First-principles data

| Formula | Case | Theory | Remark | Result |
|---|---|---|---|---|
| Si(100)-(2×1) surface with every surface dimer terminated by one H per atom | etch step (*Si)2(*SiH)SiH + HF(g) + H2O(g) → (*Si)2SiHF + *SiH2 + H2O(g) (HF breaking the Si-Si dimer bond, with H2O as the proton's relay), periodic surface cell, 1.18 nm² in area | r2SCAN+rVV10 | this method missed its lab check on barriers | activation energy from the adsorbed state 1.26 eV; apparent activation barrier relative to the separated reactants 0.54 eV; reverse barrier height referenced to the adsorbed products 2.04 eV |
| OH-terminated amorphous SiO<sub>2</sub> (4.1 OH/nm²) | reaction O-H* + SiMe2(NMe2)2 → O-SiMe2(NMe2)* + HNMe2 (first ligand exchange), slab model with a 1.45 nm² lateral cell | HSE06-D3(BJ)//r2SCAN+rVV10 | r2SCAN+rVV10 missed its lab check on barriers; a higher saddle may lie on the way; one patch of a glass that a learned potential made; the saddle covers only a later part of the step | forward barrier from the beginning of the reaction path 0.67 eV; relative energy of the transition state (zero = separated reactants) -0.68 eV |
| amorphous Si<sub>3</sub>N<sub>4</sub> with NH<sub>2</sub> and NH surface densities of 4.3 and 4.3 nm⁻² | etch step (*N)2(*NH)Si(NH2) + HF(g) → (*N)2SiF(NH2)···*NH2 (HF adding across the Si-N back bond (to *NH), with a neighbouring group of the surface as the proton's relay), at the Si that starts bonded to N at 1.71, N at 1.71, N at 1.81 and N at 1.85 Å, 1.16 nm² cell | RPBE//r2SCAN+rVV10 | r2SCAN+rVV10 missed its lab check on barriers; a higher saddle may lie on the way; its edge-sharing tetrahedra may be unusually reactive; one patch of a glass that a learned potential made; one site of one small amorphous model; the saddle covers only a later part of the step; the surface is metastable, as it has a lower form | forward barrier from the starting geometry of the path 1.60 eV; transition state energy E<sub>TS</sub> referenced to the free reactants 1.06 eV |
| clean Ge(001)-2×1, strained by +1.5% in its plane | reaction BH3(g) → BH2* + H* (dissociative adsorption) at the two atoms of one dimer (bare Ge and bare Ge), 2.64 nm² cell | r2SCAN+rVV10 | this method missed its lab check on barriers | activation energy from the adsorbed state 0.14 eV; relative energy of the transition state (zero = separated reactants) -1.37 eV |
| chlorine-covered silicon (001) 2×1 surface | reaction AsH3(g) + Cl* → AsH2* + HCl(g) (exchange with a surface group; the two bonds swap partners) at a surface Ge atom next to Ge, slab model with a 2.36 nm² lateral cell | r2SCAN+rVV10 | not checked against measurements | activation energy from the adsorbed state 0.79 eV; relative energy of the transition state (zero = separated reactants) 0.66 eV; E<sub>b</sub>,rev referenced to the adsorbed products 0.52 eV |
| W(110) with its terrace covered by 0.9 F per nm² | etch step *WF2 + *F → WF3(g) (the W is an adatom, and takes F from the terrace), periodic surface cell, 1.13 nm² in area | r2SCAN+rVV10 | not checked against measurements; a higher saddle may lie on the way | kinetic barrier 0.79 eV; reverse barrier height referenced to the adsorbed products 0.73 eV |
| hydroxylated α-Al2O3(0001), with 15.3 bridging OH per nm² | reaction O-AlMe2* + O3 → O-AlMe(OOOMe)* (oxidant's insertion; following O-H* + AlMe3 → O-AlMe2* + CH4; the grafted Al is bonded to one O and one OH of the surface), 1.37 nm² cell | r2SCAN+rVV10 | not checked against measurements; a barrierless path may exist; a lower path may exist; a spin crossing wasn't calculated; its electronic state is in doubt; one determinant describes ozone poorly; the surface has already gained unpaired spins | activation energy from the adsorbed state 0.24 eV; overall reaction barrier, maximum energy rise from any state to a subsequent state 0.24 eV |
| hydroxylated m-HfO<sub>2</sub>(001) (7.6 bridging OH nm⁻²) | reaction O-H* + O-Hf(NEtMe)3* → (O)2Hf(NEtMe)2* + HNEtMe (later ligand exchange; following O-H* + Hf(NEtMe)4 → O-Hf(NEtMe)3* + HNEtMe; the grafted Hf is bonded to two O and one OH of the surface), slab model with a 1.06 nm² lateral cell | RPBE//r2SCAN+rVV10 | r2SCAN+rVV10 missed its lab check on barriers | ΔE‡ 0.28 eV; E<sub>b</sub>,rev referenced to the adsorbed products 1.16 eV; maximum uphill energy along the full pathway through desorption, from any state to any later one 0.28 eV |
| amorphous-phase HfSiO<sub>4</sub> | reaction Hf-O + NH3 → Hf-NH2 + H-O of one molecule with one Hf-O bond, at the bond with the most stable TS found | rev-vdW-DF2 on r2SCAN+rVV10 geometries | barely checked against measurements; a learned potential made the glass; probably about 0.2 eV too low, to judge by coupled cluster on molecules; the search is unsure in glasses with a metal; the attacked bond doesn't fully break; includes the molecule's move from another atom, where it may react more easily | barrier height from the molecule's lowest-energy configuration adjacent to the bond 0.46 eV |
| H-covered 4H-SiC(000-1) with bilayer steps | reaction SiH2(g) + H* → SiH3* (insertion in a surface bond) at a surface Si atom at a step's edge, 2.62 nm² cell | ωB97M-V//r2SCAN+rVV10 with a CCSD(T) cluster correction | not checked against measurements | activation energy from the adsorbed state 0.30 eV; activation energy of the reverse reaction 1.75 eV |
| amorphous InGaZnO<sub>4</sub> surface with 6.9 OH nm⁻² | etch step *Ga + *OH + HF(g) + HF(g) → *Ga-F + HF(g) + H2O(g) (HF turning OH into H2O, with a second HF as the proton's relay, with its F going to Ga), periodic surface cell, 1.16 nm² in area | ωB97M-V//r2SCAN+rVV10 | not checked against measurements; a barrierless path may exist; a higher saddle may lie on the way; one patch of a glass that a learned potential made; the saddle covers only a later part of the step; the surface is metastable, as it has a lower form | barrier height measured from the initial state of the reaction path 0.02 eV; apparent activation barrier relative to the separated reactants -1.71 eV; effective activation energy E<sub>a</sub>,eff (largest uphill climb from any state to a later one, desorption included) 1.40 eV |
| TiN(111), with a full layer of F in the places of the next N | reaction F* + H2 → H* + HF, 0.93 nm² cell | rev-vdW-DF2//r2SCAN+rVV10 | r2SCAN+rVV10 missed its lab check on barriers | activation barrier from the adsorbed state 1.88 eV; ΔE<sub>TS</sub> (vs. separated reactants) 1.83 eV |